With r²SCAN, we obtain for Sc2TaAl9 in P4/mmm an Al–Al nearest-neighbor distance of 2.82 Å, a shortest Ta–Al distance of 2.82 Å and a shortest Sc–Al distance of 2.86 Å.
With r²SCAN, we obtain for rhombohedral Al1 Na1 Nb1 O12 P3 in R3c an occupation n_2p per O atom of 5.0 and an occupied O 2p band centre relative to the VBM of -3.16 eV.
With r²SCAN, we obtain for tetragonal Sb1 Zn1 Zr4 in P4/mcc a Sb–Sb nearest-neighbor distance of 2.84 Å, a Zn–Zn nearest-neighbor distance of 2.84 Å and a shortest Zr–Zn distance of 2.86 Å.
With r²SCAN, we obtain for monoclinic C3 Ta2 Y2 in C2/m a bare plasma frequency ωpl of 3.25 eV, an rms Fermi velocity ⟨v_F²⟩^(1/2) of 3.80 ×10⁵ m/s, a resistivity–mean free path product (ρλ) of 19.8 ×10⁻¹⁶ Ω m², a minimum plasma frequency of 2.10 eV, an ωp,max of 4.38 eV and a resistivity–mean free path product along the best axis of 11.0 ×10⁻¹⁶ Ω m².
Calculations on La2MgAu4Sn3 in P-4m2 with r²SCAN yield a computed fundamental gap including spin–orbit effects of 0.00 eV.
Calculations on monoclinic Cl4 Cs3 Np1 O2 in C2/c with r²SCAN+rVV10 yield a density of states effective mass for electrons of 18 m_e, an effective density of states at the conduction band edge at 300 K of 2e+21 cm⁻³, a ΔE to next CB (same spin) of 0.00 eV, a spin splitting between the conduction band edges of 0.18 eV, a valence-band density-of-states effective mass of 20 m_e and a NV (300 K) of 2.3e+21 cm⁻³.
Calculations on Y4PdBi in P21/m with r²SCAN yield a cell volume per atom of 28.6 Å3/atom.
With r²SCAN, we obtain for orthorhombic Ga1 Ir1 Sr3 in Pmmn a cell volume per atom of 31.6 Å3/atom.